Simulation summary

Within GGA-PBEsol, the (100) surface plane of intermetallic Ir$_{4}$Rh$_{5}$ (space group I4/mmm) (film thickness 8.1 Å) is found to have a surface energy γ of 3.03 J/m2. Within HSE, the (001) surface plane of intermetallic AuAl (space group P4/nmm) (film thickness 10.5 Å) (remark: doubtful: it includes the strain energy of another functional's geometry) is found to have a surface energy γ of 0.91 J/m2. Within DFT-LDA, the (001) surface of Zr2Zn3 (space group Cmcm) (8.4 Å film) (remark: doubtful: it includes the strain energy of another functional's geometry) is found to have a surface energy γ of 2.22 J/m2. The (110) surface plane of yttrium molybdenum nitride YMoN$_{3}$ (space group P2$_{1}$/m) (film thickness 11.9 Å) was studied in HSE, where its surface energy γ equals 0.89 J/m2. The (110) surface plane of zirconium indium nitride Zr$_{4}$In$_{2}$N (space group I4$_{1}$/amd) (film thickness 7.8 Å) was studied in DFT-LDA (remark: doubtful: it includes the strain energy of another functional's geometry), where its surface energy γ equals 2.06 J/m2. The (10$\bar{1}$0) surface plane of intermetallic TiTaAl (space group P6$_{3}$/mmc) (film thickness 7.9 Å) was studied in r2SCAN+rVV10, where its surface energy γ equals 2.77 J/m2. Within r2SCAN+D3(BJ)-ATM, the (100) surface plane of copper hafnium sulfide Cu$_{2}$HfS$_{3}$ (space group P2$_{1}$/m) (film thickness 12.1 Å) is found to have a surface energy γ of 0.46 J/m2. Within r²SCAN, the (100) surface plane of intermetallic MgZrRh (space group P4/nmm) (film thickness 9.7 Å) is found to have a surface energy γ of 1.84 J/m2. The (001) surface plane of intermetallic RhPt$_{2}$ (space group I4$_{1}$/amd) (film thickness 5.8 Å) was studied in r²SCAN, where its surface energy γ equals 2.40 J/m2. Within HSE, the (101) surface plane of intermetallic Y$_{2}$ScCu$_{3}$ (space group P4/mmm) (film thickness 6.4 Å) (remark: doubtful: it includes the strain energy of another functional's geometry) is found to have a surface energy γ of 1.41 J/m2. Within PET-MAD-S 1.6 (machine-learned potential), the (101) surface of TiRu5Si4 (space group P4/mmm) (8.6 Å film) is found to have a surface energy γ of 2.66 J/m2. Within PET-MAD-S 1.6 (machine-learned potential), the (111) surface plane of intermetallic Ra$_{2}$Sn (space group Fm$\bar{3}$m) (film thickness 19.6 Å) is found to have a surface energy γ of 0.27 J/m2.